Calculated properties

Q: What does PET-OMat-S (machine-learned potential) give for an As atom occupying a N lattice site (AsN) (next to 1 Ta and 5 Zr) in monoclinic Zr5TaN6 [Pm] (1 in every 12 substituted)?
A: The substitution energy E_sub is 4.61 eV.

Q: What does HSE06 give for a C atom occupying a Pb lattice site (CPb) in alpha-lead dioxide [Pbcn] (1 in every 8 substituted) (remark: doubtful: it includes the strain energy of another functional's geometry)?
A: The substitution energy E_sub is 2.39 eV.

Task: estimate the HSE06 result for a Ti atom occupying a Nb lattice site (TiNb) in Cr3Si-type Nb3Rh (1 in every 24 substituted) (remark: doubtful: it includes the strain energy of another functional's geometry).
Answer: substitution energy E_sub -0.31 eV

Task: estimate the HSE06 result for a Br atom occupying a Te lattice site (BrTe) (6-fold site) in trigonal Sn2Sb2STe4 [P-3m1] (1 in every 16 substituted) (remark: doubtful: it includes the strain energy of another functional's geometry).
Answer: substitution energy E_sub 0.08 eV

Task: estimate the MACE-MPA-0 (machine-learned potential) result for an Au atom occupying a Pd lattice site (AuPd) (next to 4 Hf and 8 Pd) in tetragonal ScHfPd6 [P4/mmm] (1 in every 24 substituted).
Answer: substitution energy E_sub 0.44 eV

Q: What does SevenNet-0 (machine-learned potential) give for a F atom occupying an O lattice site (FO) (site 1 of 3) in orthorhombic calcium selenate [Cmce] (1 in every 16 substituted)?
A: The substitution energy E_sub is -1.03 eV.

Task: estimate the HSE06 result for a Lu atom occupying a Gd lattice site (LuGd) (site 1 of 3) in B-type gadolinium oxide (1 in every 12 substituted).
Answer: substitution energy E_sub -0.11 eV

Task: estimate the r2SCAN result for a B atom occupying an O lattice site (BO) in cubic perovskite strontium ferrate(IV) (1 in every 24 substituted) (remark: doubtful).
Answer: substitution energy E_sub -0.68 eV